a-InGaZnO (In:Ga:Zn = 3:1:2), In atom (with a share of the trapped electrons; neighbours O at 2.09, 2.14 and 2.19 Å; nearest metal Ga at 3.04 Å; 4.76 Å from the defect) at an O vacancy holding one H (charge -1; as H on metal; the missing O was bonded to 1 In and 2 Zn; nearest metals Zn at 1.8 Å, Zn at 2.0 Å, In at 2.1 Å, In at 3.3 Å and Ga at 3.4 Å) / r2SCAN meta-GGA (remark: a learned potential made the glass; it may ionize in a larger cell; metals trap two of the electrons, and in HSE06 such forms are almost never as stable as charge +1) / gain of s electrons in the atom's sphere (relative to the same atom without the defect) 0.17
a-InGaZnO (In:Ga:Zn = 2:3:1), In atom (with a share of the trapped electrons; neighbours O at 2.08, 2.11 and 2.18 Å; nearest metal Ga at 2.71 Å; 1.66 Å from the defect) at an O vacancy (charge 0; the missing O was bonded to 2 In and 1 Ga; nearest metals Ga at 1.5 Å, In at 1.7 Å, In at 2.5 Å, Ga at 2.8 Å and Zn at 3.1 Å) / r2SCAN meta-GGA (remark: a learned potential made the glass) / gain of s electrons in the atom's sphere (relative to the same atom without the defect) 0.10
amorphous In2O3, In atom (with a share of the trapped electrons; neighbours O at 2.14, 2.17, 2.24 and 2.24 Å; nearest metal In at 3.09 Å; 1.69 Å from the defect) at an O vacancy (charge 0; the missing O was bonded to 4 In; nearest metals In at 1.7 Å, In at 2.0 Å, In at 2.3 Å, In at 2.7 Å and In at 3.4 Å) / r2SCAN meta-GGA (remark: a learned potential made the glass) / gain of s electrons in the atom's sphere (relative to the same atom without the defect) 0.11
amorphous InGaO_x (In/Ga = 1/5), Ga atom (with a share of the trapped electrons; neighbours O at 1.97, 2.00, 2.08 and 2.10 Å; nearest metal Ga at 2.52 Å; 1.55 Å from the defect) at an O vacancy with one H 2.2 Å away (charge -1; as H on metal; the missing O was bonded to 3 Ga; the metals nearest to the vacant site are Ga at 1.5 Å, Ga at 1.6 Å, Ga at 2.2 Å, In at 3.2 Å and Ga at 3.4 Å) / r2SCAN meta-GGA (remark: a learned potential made the glass; metals trap two of the electrons, and in HSE06 such forms are almost never as stable as charge +1) / gain of s electrons in the atom's sphere (relative to the same atom without the defect) 0.11
amorphous Ga2O3, Ga atom (with a share of the trapped electrons; neighbours O at 1.94, 1.94, 1.96 and 2.10 Å; nearest metal Ga at 2.40 Å; 1.88 Å from the defect) at an O vacancy holding one H (charge -1; as H on metal; the missing O was bonded to 3 Ga; nearest metals Ga at 1.6 Å, Ga at 1.9 Å, Ga at 2.1 Å, Ga at 3.2 Å and Ga at 3.4 Å) / r2SCAN meta-GGA (remark: a learned potential made the glass; metals trap two of the electrons) / gain of s electrons in the atom's sphere (relative to the same atom without the defect) 0.09
a-InGaZnO (In:Ga:Zn = 4:1:1), In atom (with a share of the trapped electrons; neighbours O at 2.18, 2.22, 2.24 and 2.45 Å; nearest metal Ga at 2.68 Å; 1.72 Å from the defect) at an O vacancy holding one H (charge -1; as H on metal; the missing O was bonded to 1 In and 2 Ga; nearest metals Ga at 1.6 Å, In at 1.7 Å, Ga at 2.1 Å, In at 3.5 Å and In at 3.6 Å) / r2SCAN meta-GGA (remark: a learned potential made the glass; it may ionize in a larger cell; metals trap two of the electrons, and in HSE06 such forms are almost never as stable as charge +1) / gain of s electrons in the atom's sphere (relative to the same atom without the defect) 0.17
a-InGaZnO (In:Ga:Zn = 1:3:6), In atom (with a share of the trapped electrons; neighbours O at 2.06, 2.11 and 2.18 Å; nearest metal Ga at 2.63 Å; 1.62 Å from the defect) at an O vacancy (charge 0; the missing O was bonded to 1 In, 1 Ga and 2 Zn; nearest metals In at 1.6 Å, Ga at 1.9 Å, Zn at 2.1 Å, Zn at 2.1 Å and Zn at 3.5 Å) / r2SCAN meta-GGA (remark: a learned potential made the glass) / gain of s electrons in the atom's sphere (relative to the same atom without the defect) 0.17
amorphous GaZnO_x (Ga/Zn = 1/5), Zn atom (with a share of the trapped electrons; neighbours O at 1.97, 2.02 and 2.02 Å; nearest metal Zn at 2.32 Å; 2.17 Å from the defect) at an O vacancy holding one H (charge -1; as H on metal; the missing O was bonded to 5 Zn; nearest metals Zn at 2.0 Å, Zn at 2.0 Å, Zn at 2.2 Å, Zn at 2.4 Å and Zn at 2.5 Å) / r2SCAN meta-GGA (remark: a learned potential made the glass; it may ionize in a larger cell; metals trap two of the electrons, and in HSE06 such forms are almost never as stable as charge +1) / gain of s electrons in the atom's sphere (relative to the same atom without the defect) 0.10
a-InGaZnO (In:Ga:Zn = 1:4:1), Zn atom (with a share of the trapped electrons; neighbours O at 2.06, 2.16, 2.21, 2.22 and 2.41 Å; nearest metal Ga at 2.56 Å; 5.58 Å from the defect) at interstitial H (charge -1; as a hydroxyl; nearest metals Ga at 2.4 Å, Ga at 2.6 Å, Zn at 2.7 Å, Ga at 2.8 Å and In at 3.0 Å) / r2SCAN meta-GGA (remark: a learned potential made the glass; it may ionize in a larger cell; metals trap two of the electrons, and in HSE06 such forms are almost never as stable as charge +1) / gain of s electrons in the atom's sphere (relative to the same atom without the defect) 0.05
amorphous InGaZnO4 cooled from the melt at 3 K/ps, Zn atom (with a share of the trapped electrons; neighbours O at 1.96, 2.07 and 2.16 Å; nearest metal Ga at 2.42 Å; 1.78 Å from the defect) at an O vacancy with one H 2.2 Å away (charge -1; as H on metal; the missing O was bonded to 1 In, 1 Ga and 2 Zn; the metals nearest to the vacant site are Ga at 1.7 Å, Zn at 1.8 Å, Zn at 2.3 Å, In at 2.4 Å and Zn at 2.9 Å) / r2SCAN meta-GGA (remark: a learned potential made the glass; metals trap two of the electrons, and in HSE06 such forms are almost never as stable as charge +1) / gain of s electrons in the atom's sphere (relative to the same atom without the defect) 0.08
a-InGaZnO (In:Ga:Zn = 4:2:3), In atom (with a share of the trapped electrons; neighbours O at 2.09, 2.16 and 2.17 Å; nearest metal In at 2.82 Å; 1.73 Å from the defect) at an O vacancy holding one H (charge -1; as H on metal; the missing O was bonded to 2 In and 2 Zn; nearest metals In at 1.7 Å, In at 2.1 Å, Zn at 2.3 Å, Zn at 2.3 Å and In at 3.2 Å) / r2SCAN meta-GGA (remark: a learned potential made the glass; metals trap two of the electrons, and in HSE06 such forms are almost never as stable as charge +1) / gain of s electrons in the atom's sphere (relative to the same atom without the defect) 0.15